Simulation summary

amorphous InGaZnO4 (cooled at 270 K/ps), O atom (of a hydroxyl; neighbours Zn at 1.98 Å (which has 4 O), Zn at 2.03 Å (4 O), In at 2.31 Å (4 O); H at 1.000 Å; 1.0 Å from the defect) at interstitial H (charge -1; as a hydroxyl; nearest metals Zn at 2.5 Å, Ga at 2.6 Å, Zn at 2.6 Å, Ga at 2.8 Å and In at 2.8 Å) | r2SCAN ΔSCF (remark: a learned potential made the glass; it may ionize in a larger cell; metals trap two of the electrons, and in HSE06 such forms are almost never as stable as charge +1; without the cell's charged background, about 0.2 eV higher per unit of positive charge) | core-level O 1s binding-energy shift (relative to its element's mean in the defect-free film) 0.79 eV